Calculated properties

At the PBEsol level, interstitial H at the Σ3 (111)[1-10] symmetric tilt grain boundary in bcc Mo (one H atom per 0.17 nm² of boundary, pulled along its normal at 0 K with the lateral lattice held, 30-site bicrystal 4.5 Å across at its narrowest with boundaries 14 Å apart) (remark: not checked against measurements) shows a change in the ideal tensile strength from the clean boundary's of -13.4 %.